Calculated properties

LaYPd₄ [#63]; r²SCAN; V/N 20 Å³/atom
PdSn₄Se₃ [#6]; r2SCAN+rVV10; V/N 25 Å³/atom
Fe2HfF8 [I-42m]; r2SCAN+U; V/N 12 Å³/atom
ScAgAuGa [F-43m]; r²SCAN; V/N 18 Å³/atom
La₃Fe₄CmO₁₂ [#6]; r2SCAN+U; V/N 12 Å³/atom
Ti₄NbIr₅ [#123]; r²SCAN; V/N 15 Å³/atom
Tl₂Zr₂S₅ [#15]; r2SCAN+rVV10; V/N 26 Å³/atom
VSn [I4/mmm]; r²SCAN; V/N 20 Å³/atom
NiAl2Se4 [R-3m]; r2SCAN+rVV10; V/N 22 Å³/atom
La₂NiGeO₆ [#12]; r2SCAN+U; V/N 12 Å³/atom
SrLa2Zn [P4mm]; r²SCAN; V/N 35 Å³/atom
WNi₄Rh [#12]; r²SCAN; V/N 12 Å³/atom
TiPd₅Cu₂ [#139]; r²SCAN; V/N 14 Å³/atom
CaCo2Ga2 [P4/nmm]; r²SCAN; V/N 17 Å³/atom
CaZnPI [#166]; r2SCAN+rVV10; V/N 26 Å³/atom
Eu₄Pa₃O₁₂ [#1]; r²SCAN; V/N 15 Å³/atom
TaNb₄Sn [#12]; r²SCAN; V/N 19 Å³/atom
ScCuSn₂ [#63]; r²SCAN; V/N 21 Å³/atom
Ag₅Au₂Zn [#55]; r²SCAN; V/N 17 Å³/atom
CaTi₂O₅ [#63]; r²SCAN; V/N 15 Å³/atom
La₃Ni₂Sn₇ [#65]; r²SCAN; V/N 25 Å³/atom
Y2Pd2Sn [P4/mbm]; r²SCAN; V/N 22 Å³/atom
Hf₃PdSb₇ [#62]; r²SCAN; V/N 23 Å³/atom
C3H7O8Yb [P-1]; r2SCAN+rVV10; V/N 10 Å³/atom